With DFT-r2SCAN, we obtain for Fe3Ni2PdPt3 [Cm] an atomic volume of 13.4 Å3/atom.
Calculations on a neutral vacant Mo site (VMo) in MoTa3 [Immm] (36-atom supercell) with DFT-HSE06 yield a near-Fermi-level density of states (DOS, window half-width ≈ 0.4 eV) of 0.773 states/eV per atom.
Calculations on S6SeTeW4 [Pm] with DD-r²SCANH yield a calculated band gap of 1.08 eV.
With DFT-HSE06, we obtain for neutral antisite Al on the P sublattice (AlP) in Al3As4Ga2P [R3m] (70-atom supercell) a calculated largest energy gap near the Fermi level of 0.770 eV and a calculated E_LUMO − E_HOMO of 0.692 eV.
With DFT-HSE06, we obtain for the (10-10) surface of WCo4Al [P-3m1] (4.0 Å film) (remark: doubtful: it includes the strain energy of another functional's geometry) a specific surface energy of 1.95 J m⁻².
With SevenNet-l3i5 (machine-learned potential), we obtain for the (11-20) face of GaPt2Y [P6_3/mmc] (d_slab = 10.8 Å) a specific surface energy of 1.07 J m⁻².
With EAM (force field), we obtain for PtAg3 [R-3m] a compression modulus of 128 GPa.
Calculations on a neutral Ca-on-Ba antisite (site 1 of 2) in Ba3CaRu2O9 [P63/mmc] (30-atom cell, from the pure elements) with DFT-r2SCAN (remark: not the ground state) yield an E_form of 0.82 eV.
Calculations on the (0001) face of Ag6Mg8Sn [R-3] (d_slab = 11.2 Å) with DFT-r2SCAN yield a mean NN distance of 2.780 angstrom, an extent of the slab's atomic coordinates along the surface normal of 9.383 angstrom and a shortest interatomic distance d_min of 2.762 angstrom.
With DFT (LDA), we obtain for the (001) face of Ge3Y2 [Immm] (d_slab = 8.3 Å) (remark: doubtful: it includes the strain energy of another functional's geometry) a specific surface energy of 1.89 J m⁻².
With OFR2, we obtain for a neutral vacant Hg site (VHg) (site 1 of 3) in CdHgSTe [P3m1] (36-atom host supercell, chemical potentials taken from the elemental phases) (remark: doubtful: it includes the strain energy of another functional's geometry) an E_form of 1.68 eV.
With WC, we obtain for InNi2U2 [P4/mbm] a total magnetic moment per atom of 0.46 μ_B/atom.
Calculations on a neutral vacant Fe site (VFe) (next to 2 Co, 4 Fe, 2 Mn and 4 Ni) in CoFe4MnNi2 [P2/m] (32-atom supercell) with DFT-PBEsol (remark: doubtful) yield an average outward movement of the atoms coordinating the defect site of -0.024 angstrom and a maximum host-atom displacement of 0.049 angstrom.
With DFT-r2SCAN, we obtain for Pt substituting for Ir in IrNiCu2Al4 [Cmm2] (1 in 4) a near-Fermi-level density of states (DOS, window half-width ≈ 0.4 eV) of 0.264 states/eV per atom.
With PET-OMat-S (machine-learned potential), we obtain for Li substituting for Mg (site 1 of 2) in Mg2HfZrN4 [P2/m] (1 in 8) a substitutional energy of 1.54 eV.
Calculations on W incorporated on the Mo sublattice (WMo) (site 1 of 2) in AlLiMo2O8 [P-1] (site fraction 1/8) with r²SCAN0 (remark: doubtful: the cell isn't fully relaxed) yield a calculated largest energy gap near the Fermi level of 6.410 eV and a calculated E_LUMO − E_HOMO of 6.410 eV.